{"compound": "clean a-InGaZnO4 slab", "system": "surface Zn atom (bonded to H and 3 O; 1.1 Å below the adsorbate-free surface's top heavy atom) beside intact adsorbed SiH2I2, areal coverage of 0.86 per square nanometer", "method": "r2SCAN ΔSCF on r2SCAN+rVV10 geometries", "remark": "its lab check passed, but had no case like this; one small patch, and a learned potential made the glass; at best metastable, as a reacted form is lower", "Zn 2p3/2 CLS relative to the substrate component [eV]": 1.27, "Zn 2p3/2 CLS in the initial-state approximation, relative to the substrate peak [eV]": 1.34, "Zn 2p3/2 final-state shift vs. the substrate line [eV]": -0.07}